With optB88-vdW//rev-vdW-DF2, we obtain for Ir(CH2CHCH2)3* dissociation to Ir(CH2CHCH2)2(CH2CCH2)* + H* on H/Ir(211) with an initial coverage of 5.5 H atoms/nm² (simulation cell of 1.82 nm² in the surface plane) (remark: the same calculation in rev-vdW-DF2 missed its lab check on clean surfaces' barriers) a reaction barrier measured from the adsorbed reactant of 0.65 eV and an ETS(covered) − ETS(clean), both relative to the gas phase of 1.26 eV. Calculations on N2O* → NO* + N* on Rh(111) precovered with 6.0 Cl/nm² (simulation cell of 1.01 nm² in the surface plane) with optB88-vdW//rev-vdW-DF2 (remark: the same calculation in rev-vdW-DF2 missed its lab check on clean surfaces' barriers; the barrier may be too high, as the path starts above the reactants' lowest state) yield a reaction barrier measured from the adsorbed reactant of 0.66 eV, an Ea,rev (from separately adsorbed products) of 1.57 eV, an apparent activation energy relative to the gas-phase reactant of 0.09 eV and an ETS(covered) − ETS(clean), both relative to the gas phase of 0.46 eV. Calculations on the elementary step Ru(CH2CHCHCH2)(CO)3* → Ru(CH2CHCHCH2)(CO)2* + CO* over Ru(0001) in the presence of 1.9 preadsorbed CH2CHCHCH2 species per nm² (simulation cell of 1.59 nm² in the surface plane) with optB88-vdW//rev-vdW-DF2 (remark: the same calculation in rev-vdW-DF2 missed its lab check on clean surfaces' barriers; a ligand is bound by another atom than usual) yield a reaction barrier measured from the adsorbed reactant of 0.33 eV. With RPBE//rev-vdW-DF2, we obtain for the fragmentation of adsorbed Al(CH3)2 into Al(CH3) and CH3 adspecies on Al-terminated Ni2Al3(10-11) a reaction barrier measured from the adsorbed reactant of 0.00 eV.